Relaxed structures from a DFT study of interstitial O near the interface of Al2O3 on cation-terminated In0.5Ga0.5As(001)

They can include metastable forms and reference structures, such as a clean host or a free molecule. Learned potentials proposed many of the starting structures, and made any amorphous part.

A periodic cell (Al116As96Ga56H4In56O197), relaxed in HSE06:
525
Lattice="11.849 11.7451 0 -11.849 11.7451 0 0.4268 0.5867 31.418" pbc="T T T"
In -5.333 5.638 0.024
Ga -2.743 14.917 0
In -5.324 17.441 0.013
Ga -2.762 3.13 0.082
O -4.011 10.644 0.141
O 7.874 10.577 0.13
In -11.336 11.855 0.073
In 0.525 11.853 0.09
Ga 2.663 3.364 0.234
Ga 2.691 15.057 0.241
In -0.461 6.632 0.281
In -0.429 18.346 0.271
In -5.837 11.782 0.376
In 6.147 11.791 0.466
Ga -8.911 9.154 0.845
Ga -2.915 9.302 0.838
Ga 8.98 9.269 0.843
Ga 2.928 9.161 0.855
As -4.549 13.819 1.338
As 4.31 4.895 1.472
As 4.41 16.485 1.53
As -1.586 4.709 1.658
As 7.661 13.54 1.662
As -1.573 16.427 1.652
As -4.302 7.454 1.757
As 1.515 7.496 1.832
As -10.135 13.425 1.819
As 1.723 13.409 1.838
As -4.294 19.203 1.773
As 1.56 19.201 1.817
As -1.29 10.763 1.875
As 10.57 10.767 1.876
As -7.399 10.593 2.045
As 4.446 10.615 2.02
O -4.053 12.907 2.76
In 0.065 3.216 3.11
In 0.068 14.935 3.126
In 5.949 15.003 3.082
In -6.068 15.169 3.051
Ga 3.062 6.137 3.21
Ga 9.044 12.098 3.229
Ga 3.119 17.821 3.202
Ga -2.936 6.07 3.264
In -5.805 8.94 3.313
In 6.016 8.955 3.296
In 0.075 9.118 3.327
Ga -2.935 17.792 3.251
In 0.104 20.849 3.306
Ga -8.827 12.092 3.396
Ga 3.032 12.077 3.419
Ga -2.682 11.927 3.462
As 1.707 4.616 4.637
As 7.659 10.524 4.633
As 1.707 16.359 4.637
As -1.512 1.835 4.711
As -4.306 4.615 4.701
As -7.489 7.582 4.744
As -1.519 7.554 4.708
As -7.352 13.548 4.697
As 4.491 13.539 4.728
As -4.305 16.322 4.668
As -1.522 19.306 4.675
As 4.364 7.586 4.751
As -4.159 10.4 4.756
As -10.145 10.533 4.791
As 1.708 10.521 4.806
As -1.429 13.553 4.795
In 0.13 6.102 6.128
Ga 8.986 9.06 6.143
In -5.76 11.985 6.101
In 6.064 11.981 6.136
In 0.124 17.859 6.116
In 0.064 0.302 6.155
Ga -2.898 3.216 6.199
Ga 3.069 3.198 6.164
In -5.85 6.118 6.176
In 6.019 6.103 6.154
Ga -2.858 8.976 6.246
Ga -8.794 9.076 6.242
In 0.121 12.027 6.233
Ga -2.893 14.931 6.195
Ga 3.065 14.953 6.178
Ga 3.059 9.068 6.253
As 1.693 1.736 7.63
As -1.492 4.674 7.633
As 4.419 4.664 7.641
As 7.604 7.604 7.615
As -1.497 10.52 7.649
As 10.337 10.543 7.614
As -7.389 10.568 7.626
As -1.501 16.427 7.614
As 1.673 19.329 7.649
As -4.255 7.554 7.687
As 1.677 7.577 7.659
As 4.455 10.556 7.651
As -4.232 13.445 7.655
As 1.723 13.49 7.676
As 7.616 13.455 7.652
As 4.412 16.412 7.657
In 0.091 3.192 9.105
Ga -2.854 6.114 9.125
Ga 3.061 6.123 9.11
In -5.84 9.077 9.116
In 0.082 9.056 9.118
In 6.021 9.062 9.113
Ga -8.785 12.011 9.093
Ga -2.856 11.982 9.121
Ga 3.082 12.013 9.127
Ga 8.988 11.992 9.115
In -5.83 14.938 9.099
In 6.019 14.938 9.107
In 0.08 14.951 9.103
Ga -2.856 17.894 9.082
Ga 3.051 17.877 9.113
In 0.069 20.816 9.09
As -10.181 10.543 10.545
As -4.226 4.662 10.58
As 1.672 4.685 10.571
As -1.494 7.578 10.598
As 4.436 7.572 10.579
As -4.229 10.52 10.587
As 1.678 10.541 10.562
As 7.622 10.52 10.581
As -7.429 13.483 10.571
As -1.491 13.463 10.583
As 4.433 13.487 10.593
As 10.36 13.459 10.585
As -4.223 16.428 10.551
As 1.665 16.437 10.573
As -1.498 19.337 10.579
As 4.428 19.324 10.58
Ga -2.848 3.212 12.034
Ga 3.042 3.221 12.01
Ga -2.879 9.031 12.049
Ga 3.022 9.036 11.988
Ga 8.972 9.035 12.045
In -5.795 12.042 12.025
In 6.066 12.037 12.035
Ga -2.852 14.971 12.018
Ga 3.039 14.973 12.013
Ga 3.011 20.787 11.982
In -5.795 6.142 12.073
In 0.107 6.136 12.093
In 6.06 6.137 12.071
In 0.1 11.996 12.072
In 11.95 11.992 12.071
In 0.099 17.893 12.085
As -7.445 10.512 13.365
As 4.41 10.509 13.371
As 1.661 1.808 13.492
As 4.428 4.658 13.49
As -1.523 10.492 13.502
As 10.327 10.49 13.505
As -4.218 13.549 13.491
As 7.636 13.541 13.506
As 1.662 13.555 13.492
As -1.48 16.395 13.545
As 4.425 16.407 13.493
As -1.477 4.643 13.553
As -4.193 7.575 13.588
As 1.677 7.638 13.56
As -4.19 19.321 13.584
As 1.671 19.387 13.558
Ga -8.767 12.015 14.771
Ga 3.085 12.016 14.77
Ga 3.066 6.118 14.948
In -5.857 9.139 14.889
In 5.997 9.134 14.893
Ga -2.854 12.037 14.899
Ga 8.999 12.031 14.91
Ga 3.063 17.867 14.948
In -5.867 14.943 15.001
In 5.982 14.944 15.002
In 0.093 3.22 15.097
Ga -2.818 6.063 15.079
In -0.03 9 15.058
In 0.092 14.97 15.091
Ga -2.818 17.809 15.077
In -0.03 20.745 15.062
As -10.248 10.708 16.227
As 1.603 10.707 16.223
As -4.397 10.766 16.309
As 7.454 10.761 16.316
As -7.326 13.228 16.339
As 4.524 13.228 16.34
As 4.511 7.57 16.385
As 4.51 19.318 16.384
As 1.768 4.705 16.495
As 10.378 13.348 16.496
As -1.472 13.351 16.486
As -4.202 16.289 16.53
As 7.646 16.288 16.533
As 1.768 16.451 16.493
As -1.448 7.448 16.679
As -1.448 19.191 16.68
Ga 2.907 9.058 17.415
Ga 2.906 20.804 17.417
Ga -3.086 9.113 17.495
Ga 8.766 9.111 17.501
Ga -8.768 14.659 17.639
Ga 3.084 14.66 17.64
In -5.427 6.45 17.8
In -5.425 18.194 17.799
In -11.427 12.255 18.018
In 0.423 12.258 18.009
Ga -2.971 14.573 18.006
Ga 8.876 14.571 18.013
O 1.539 8.007 18.163
O 1.541 19.749 18.166
In 0.502 6.199 18.305
In -5.749 12.145 18.285
In 6.1 12.143 18.286
In 0.502 17.942 18.303
O -4.46 8.164 18.391
O 7.391 8.161 18.395
O 1.631 2.132 18.593
O 1.633 13.877 18.591
O -3.99 13.245 18.927
O 7.856 13.244 18.934
H -2.206 3.717 19.031
O -7.502 15.086 18.952
O 4.35 15.086 18.953
H -2.201 15.461 19.026
O -9.005 10.021 19.095
O 2.844 10.023 19.092
O -3.077 10.162 19.116
O 8.772 10.161 19.121
O 3.386 6.025 19.519
O 3.394 17.772 19.522
Al 1.381 8.995 19.594
O -7.484 12.455 19.6
O 4.368 12.454 19.604
Al 1.383 20.734 19.599
O -6.092 10.265 19.673
O 5.756 10.262 19.675
O 0.74 4.634 19.765
Al 4.594 4.845 19.797
Al -4.605 9.303 19.756
Al 7.244 9.301 19.758
O -0.312 9.352 19.848
O 0.744 16.379 19.762
Al 4.599 16.589 19.799
O -5.768 17.584 19.786
O 6.088 17.582 19.79
O -0.179 11.777 19.928
O 11.664 11.779 19.936
O -0.308 21.098 19.852
Al 1.178 2.97 20.077
Al -1.633 10.645 20.122
Al 10.216 10.644 20.128
Al -7.779 10.797 20.145
Al 4.07 10.797 20.146
Al 1.181 14.714 20.076
O -0.035 6.968 20.465
O -0.028 18.715 20.467
Al -7.443 14.002 20.577
Al 4.408 14.001 20.582
Al -3.802 13.231 20.747
O -0.353 2.51 20.827
Al 8.042 13.23 20.755
O -0.349 14.253 20.827
O -5.542 13.962 20.895
O 6.306 13.963 20.905
Al 3.122 6.82 20.998
O 2.297 8.33 20.95
Al 3.129 18.563 21.003
O 2.303 20.072 20.955
O 2.628 2.943 21.092
O -2.242 12.241 21.106
O 9.602 12.24 21.115
O 2.631 14.687 21.091
Al 0.482 5.524 21.248
O -4.625 8.215 21.191
O 7.223 8.214 21.193
Al 0.49 17.269 21.245
Al -0.809 8.349 21.336
Al -0.804 20.094 21.339
Al -5.618 6.717 21.357
Al 6.225 6.719 21.354
O -2.229 9.542 21.402
O -7.065 15.775 21.379
O 4.784 15.776 21.383
O -2.226 21.282 21.404
O -3.244 14.848 21.496
O 8.601 14.849 21.502
Al -0.389 12.589 21.611
Al 11.454 12.593 21.62
O -8.626 10.633 21.797
O 3.221 10.633 21.796
Al -1.521 3.291 21.946
O -4.465 11.943 21.917
O 7.38 11.943 21.928
Al -1.518 15.035 21.946
Al -5.105 15.44 21.904
Al 6.745 15.442 21.914
O 2.146 5.671 21.993
O 4.58 6.935 21.98
O 2.152 17.412 21.993
O 4.586 18.678 21.985
O -0.863 4.918 22.235
O -7.507 12.951 22.167
O 4.341 12.951 22.174
O -0.855 16.662 22.23
O -4.883 17.19 22.345
Al 3.095 4.092 22.437
O -10.572 12.678 22.382
O 1.28 12.681 22.381
Al 3.101 15.836 22.437
O 6.963 17.192 22.358
O -1.921 7.398 22.464
Al -3.322 8.557 22.487
O 0.372 9.05 22.523
Al 2.187 9.261 22.465
O -1.918 19.141 22.467
Al -3.32 20.299 22.487
O 0.377 20.796 22.527
Al 2.193 21.005 22.47
Al -5.826 12.845 22.601
Al 6.021 12.847 22.614
Al -2.827 11.496 22.793
Al 9.017 11.499 22.802
Al -8.944 12.124 22.809
Al 2.904 12.121 22.813
O -0.943 11.441 22.999
O 10.902 11.44 23.009
O -0.811 2.332 23.258
O -0.809 14.085 23.264
O -5.283 14.444 23.349
O 6.562 14.447 23.36
Al -1.546 6.04 23.49
Al -1.531 17.782 23.487
O 1.631 3.755 23.605
O 2.912 8.11 23.624
O 1.642 15.497 23.608
O 2.922 19.852 23.628
O 4.18 4.768 23.693
O -3.263 9.968 23.653
O 8.585 9.965 23.654
O 4.189 16.508 23.698
Al 1.062 2.069 23.782
Al 3.827 6.57 23.794
O -4.212 7.697 23.826
O 7.632 7.691 23.827
Al -0.012 10.227 23.805
Al 1.061 13.815 23.782
Al 3.846 18.314 23.802
Al -0.006 21.974 23.809
O -2.961 12.899 23.95
Al -4.552 6.001 24.047
O 8.881 12.905 23.957
Al -4.525 17.733 24.027
O 1.818 10.334 24.059
O 1.826 22.078 24.063
O -2.873 5.193 24.248
O -2.861 16.926 24.234
O -9.022 13.044 24.349
O -0.076 6.369 24.443
O -5.638 12.212 24.365
O 6.21 12.216 24.381
O 2.827 13.03 24.357
O -0.061 18.11 24.438
Al -4.467 13.518 24.579
Al 7.377 13.524 24.595
Al 1.203 5.116 24.721
O 5.292 6.819 24.734
Al 1.222 16.86 24.722
O 5.318 18.568 24.731
Al -1.512 13.445 24.917
Al 10.339 13.442 24.913
Al 8.205 8.949 25.084
Al -3.643 8.952 25.085
Al 2.424 8.981 25.085
Al 2.434 20.726 25.088
O 0.268 1.464 25.231
O 2.645 5.953 25.241
O -0.798 9.572 25.232
O 0.269 13.21 25.232
Al -6.787 16.44 25.239
Al 5.066 16.401 25.241
O 6.824 16.538 25.245
O -5.025 16.551 25.235
O 2.664 17.696 25.247
O -0.79 21.314 25.234
O -5.464 9.558 25.39
O 6.384 9.559 25.386
O -2.34 19.324 25.537
O -2.35 7.583 25.553
Al -3.289 4.157 25.72
Al -0.426 7.781 25.703
Al -3.287 15.902 25.712
Al -0.414 19.524 25.695
O -1.586 3.374 25.796
Al -5.73 11.242 25.847
O -1.581 15.123 25.805
Al -6.419 8.171 25.895
Al 5.418 8.175 25.878
Al 6.12 11.239 25.861
Al -8.127 13.24 25.87
Al 3.728 13.213 25.878
O -3.975 14.278 26.027
O -7.209 14.809 25.961
O 4.649 14.78 25.965
O 7.869 14.274 26.051
O 1.268 8.326 26.207
O 3.749 8.768 26.205
O 1.277 20.065 26.206
O 3.758 20.51 26.208
O 1.05 4.323 26.306
O -2.069 12.271 26.299
O 9.783 12.26 26.292
O 1.068 16.061 26.305
O -7.234 11.843 26.528
O 4.616 11.821 26.542
O -3.228 9.721 26.677
O 8.622 9.712 26.677
Al -1.537 10.526 26.687
Al 10.317 10.518 26.691
Al 0.768 1.063 26.834
Al 0.776 12.803 26.829
O 4.535 5.391 26.897
O 4.554 17.109 26.898
Al 2.629 5.127 27.007
Al 2.648 16.86 27.014
O -0.687 18.328 27.048
Al -2.449 18.421 27.043
Al -0.405 3.68 27.096
O -0.696 6.592 27.061
Al -2.46 6.677 27.058
O -5.248 7.471 27.074
O 6.579 7.5 27.08
O 0.277 11.19 27.061
O 2.428 13.235 27.118
O -9.428 13.251 27.109
Al -0.387 15.418 27.093
O 0.279 22.936 27.06
O -4.866 12.075 27.193
O 6.987 12.065 27.215
O -3.131 16.83 27.238
O -3.116 5.07 27.259
Al -3.37 13.075 27.381
Al 8.49 13.052 27.38
Al 2.622 8.108 27.585
Al 2.631 19.846 27.585
Al -6.993 15.443 27.727
Al 4.874 15.417 27.732
O -0.265 2.081 27.875
O -0.257 13.819 27.874
O 1.934 6.472 27.978
Al -4.197 8.869 28.018
Al 7.648 8.861 28.018
O 1.945 18.208 27.974
Al 5.596 6.369 28.121
Al 5.621 18.085 28.119
O 3.108 3.833 28.198
O -1.007 9.479 28.205
O 3.124 15.561 28.204
O -0.999 21.215 28.207
Al -6.422 12.147 28.313
O 4.178 7.588 28.407
O -5.779 9.69 28.404
O 6.077 9.741 28.432
Al 5.448 12.118 28.355
Al 0.286 17.964 28.439
O -2.967 19.235 28.45
O 4.188 19.304 28.396
Al 0.276 6.227 28.453
O -2.973 7.5 28.466
O 4.937 13.848 28.47
O -6.926 13.871 28.464
O 8.765 14.44 28.526
O -3.171 14.469 28.519
O -5.609 16.411 28.479
O 6.271 16.375 28.476
Al 0.403 10.409 28.601
Al 0.402 22.162 28.605
O -0.084 4.513 28.687
O 1.992 9.536 28.679
Al -8.754 13.722 28.743
Al -3.872 16.031 28.701
Al 8.01 15.988 28.722
O -0.062 16.251 28.682
O 1.996 21.281 28.678
O 9.269 12.089 28.849
Al 3.112 13.701 28.75
O -2.576 12.129 28.861
O -8.118 11.922 29.124
O 3.743 11.908 29.14
Al -1.166 13.101 29.249
Al 10.636 13.128 29.242
Al -6.633 8.565 29.411
Al 5.213 8.595 29.414
Al -1.84 20.234 29.445
Al -1.848 8.509 29.451
O 8.462 9.529 29.494
O -3.388 9.559 29.495
O -0.392 7.219 29.682
O 6.2 7.152 29.738
Al -8.788 10.489 29.748
O -0.028 11.745 29.738
O -0.386 18.94 29.675
O -0.042 23.508 29.726
O -5.658 7.112 29.751
Al 3.052 10.483 29.757
Al -3.751 11.211 29.787
Al 8.094 11.18 29.784
O -5.34 12.002 29.777
O 6.538 12.044 29.842
O 1.738 2.143 29.911
O 1.748 13.869 29.912
Al 0.648 3.542 30.015
Al 0.678 15.283 30.008
O -3.534 4.759 30.445
O -3.529 16.582 30.403
O -0.93 14.429 30.532
O -0.949 2.679 30.557
O -7.637 9.391 30.569
O 4.201 9.39 30.582
H -7.7 15.047 30.697
H 4.16 14.987 30.693
O 1.479 4.657 31.067
O 1.519 16.382 31.07
O -1.428 8.82 31.181
O -9.663 10.789 31.242
O 2.172 10.781 31.245
O -1.407 20.53 31.178
